Calculations on V$_2$Ru$_4$GaSi in No. 131 with LDA (VWN) (remark: doubtful: it includes the strain energy of another functional's geometry) yield a VRu$_2$Ga–VRu$_2$Si mixing energy (P42/mmc endmembers as reference) of -19.39 meV per atom.